Simulation summary

Task: estimate the r2SCAN+rVV10 result for polar orthorhombic (Pca21) HfO2 with Ce on 6.25% of the cation sites ((111) film at 0% biaxial strain, one quasi-random Hf30Ce2O64 cell, uniform polarization reversal with oxygen crossing the cation planes, through Pbcm).
Answer: saddle-point volume per cation site 33.02 Å^3 and computed band gap Eg (at the transition state) 2.37 eV

Q: What does r2SCAN+rVV10 give for Y/Ta co-doped tetragonal ZrO2 (P42/nmc) with 6.25% Y and 6.25% Ta on the cation sites (clamped to the polar phase's (001) plane at -2% biaxial strain, in its own lowest orientation, one quasi-random Zr28Y2Ta2O64 cell)?
A: The cell volume per cation is 33.48 Å^3 and the average in-plane normal stress, (σ1 + σ2)/2, tension positive is -3.2 GPa.

Task: estimate the r2SCAN+rVV10 result for tetragonal (P42/nmc) HfO2 with Nd on 6.25% of the cation sites and compensating vacancies on 1.56% of the O sites (clamped to the polar phase's (111) plane at -2% biaxial strain, in its own lowest orientation, one quasi-random Hf30Nd2O63 cell) (remark: the tetragonal cell is distorted, and is tetragonal only on average).
Answer: cell volume per cation 33.22 Å^3 and average in-plane normal stress, (σ1 + σ2)/2, tension positive -3.4 GPa

Task: estimate the r2SCAN+rVV10 result for wurtzite-type Al0.67Sc0.33N with boron substituted on 16.7% of the cation sites ((0001) film at -1% biaxial strain, one quasi-random Al24Sc16B8N48 cell).
Answer: cell volume per cation 21.54 Å^3, axial ratio c/a 1.538, average internal cell parameter u, in units of c 0.4037 and average in-plane normal stress, (σ1 + σ2)/2, tension positive -3.1 GPa

Task: estimate the r2SCAN+rVV10 result for Pca2₁ Hf0.5Zr0.5O2 with Lu on 3.12% and Ta on 3.12% of the cation sites (stress-free, one quasi-random Hf15Zr15LuTaO64 cell, uniform polarization reversal with the polar and spacer layers swapping roles) (remark: another path to the same state is lower).
Answer: saddle-point volume per cation site 35.79 Å^3 and computed band gap Eg (at the transition state) 4.62 eV

Q: What does r2SCAN+rVV10 give for Hf0.5Zr0.5O2 in the polar orthorhombic Pca2_1 structure with La replacing 3.12% and Sc replacing 3.12% of the cations, charge-balanced by vacancies on 1.56% of the O sites (stress-free, one quasi-random Hf15Zr15LaScO63 cell, uniform polarization reversal through the tetragonal structure) (remark: the tetragonal structure is distorted)?
A: The saddle-point volume per cation site is 33.91 Å^3 and the computed band gap Eg (at the transition state) is 4.32 eV.

Task: estimate the r2SCAN+rVV10 result for polar orthorhombic (Pca21) ZrO2 with Ce on 6.25% of the cation sites ((111) film at 0% biaxial strain, one quasi-random Zr30Ce2O64 cell, lowest unconstrained path found for polarization reversal in 32 formula units).
Answer: saddle-point volume per cation site 34.43 Å^3 and computed band gap Eg (at the transition state) 2.55 eV

Q: What does r2SCAN+rVV10 give for wurtzite-type GaN with lanthanum substituted on 4.17% of the cation sites (stress-free, one quasi-random Ga46La2N48 cell)?
A: The cell volume per cation is 23.28 Å^3, the axial ratio c/a is 1.626 and the average internal cell parameter u, in units of c is 0.3772.

Task: estimate the r2SCAN+rVV10 result for vacancy-compensated Sc-doped Hf0.5Zr0.5O2 in the antipolar Pbca structure, 12.5% Sc on cation sites, 3.12% V_O on O sites (stress-free, one quasi-random Hf14Zr14Sc4O62 cell).
Answer: cell volume per cation 33.27 Å^3

Q: What does r2SCAN+rVV10 give for HfO2 in the orthorhombic Pbcn structure with 3.12% Mg on the cation sublattice and 1.56% charge-compensating vacancies on the O sublattice (clamped to the polar phase's (111) plane at +3% biaxial strain, in its own lowest orientation, one quasi-random Hf31MgO63 cell)?
A: The cell volume per cation is 36.08 Å^3 and the average in-plane normal stress, (σ1 + σ2)/2, tension positive is 3.0 GPa.

Task: estimate the r2SCAN+rVV10 result for wurtzite AlN with Zn on 6.25% of the cation sites and compensating vacancies on 2.08% of the N sites (stress-free, one quasi-random Al45Zn3N47 cell, lowest unconstrained path found for polarization reversal in 48 formula units).
Answer: saddle-point volume per cation site 21.46 Å^3, lattice parameter ratio c/a of the transition-state structure 1.614 and computed band gap Eg (at the transition state) 1.54 eV

Q: What does r2SCAN+rVV10 give for HfO2 in the tetragonal P42/nmc structure with Pb replacing 6.25% of the cations, charge-balanced by vacancies on 3.12% of the O sites (stress-free, one quasi-random Hf30Pb2O62 cell) (remark: the tetragonal cell is distorted, and is tetragonal only on average)?
A: The cell volume per cation is 33.60 Å^3.